Q: What does r2SCAN give for monoclinic titanium monoxide?
A: The shear modulus G is 122 GPa and the Young modulus is 306 GPa.

Task: estimate the r2SCAN+rVV10 result for Zn4RbAs3 (P4/mmm).
Answer: shear modulus G 23.6 GPa and Young modulus 59.5 GPa

Q: What does r2SCAN+rVV10 give for ZrOs2Si (Fm-3m) (without spin polarization)?
A: The shear modulus G is 113 GPa and the Young modulus is 297 GPa.

Q: What does r2SCAN give for Nb3Ge2 (P4/mbm)?
A: The shear modulus G is 99 GPa and the Young modulus is 252 GPa.

Task: estimate the r2SCAN result for Mg2Gd (Fd-3m).
Answer: shear modulus G 23 GPa and Young modulus 58 GPa

Q: What does PBE give for Ir4Os4Co (I4/mmm)?
A: The shear modulus G is 225 GPa and the Young modulus is 556 GPa.

Q: What does r2SCAN+rVV10 give for Au2Hg3S4 (Pban)?
A: The shear modulus G is 9 GPa and the Young modulus is 25 GPa.

Q: What does r2SCAN give for sulvanite-type copper tantalum sulfide (P-43m)?
A: The shear modulus G is 27 GPa and the Young modulus is 67 GPa.

Q: What does r2SCAN+U give for Cu2FeCrO4 (R-3m)?
A: The shear modulus G is 59 GPa and the Young modulus is 157 GPa.

Task: estimate the PBE result for NaYTe2 (R-3m).
Answer: shear modulus G 17.9 GPa and Young modulus 45 GPa

Q: What does r2SCAN+rVV10 give for Ti2CF2 MXene?
A: The shear modulus G is 54 GPa and the Young modulus is 135 GPa.

Q: What does PBE give for WMn (Pm-3m)?
A: The shear modulus G is 71 GPa and the Young modulus is 195 GPa.